C4H3N2O3PZn (P21/c) by r²SCAN+rVV10 -> electron m* (∥ a) 10 m₀, effective mass of electrons along the crystallographic b axis 34 m₀
AuKSe₅ (#72) by r²SCAN+rVV10 -> effective mass of electrons along the crystallographic b axis 0.20 m₀, electron m* (∥ a) 2.7 m₀, conduction-band effective mass along c 33 m₀
Na3AlB4O9 (P21/m) by r2SCAN -> conduction-band effective mass at 18° from the c axis 0.65 m₀, m_e* perpendicular to that axis 0.55 m₀
FrMo3O8 (P-3m1) by r²SCAN+U -> electron effective mass in the ab plane 1.8 m₀, conduction-band effective mass along c 22 m₀